Calculated properties

## monoclinic Ca2FeN2(001) slab (#12), d_slab = 22.5 Å
SevenNet-0 (machine-learned potential) results
remark: not the ground state
surface energy per unit area: 0.70 J m⁻²

## CrMo5Ge2 (P-4m2)
TPSS results
remark: doubtful: it includes the strain energy of another functional's geometry
ΔE_mix vs. Pm-3n Cr3Ge and Pm-3n Mo3Ge: 32.69 meV/atom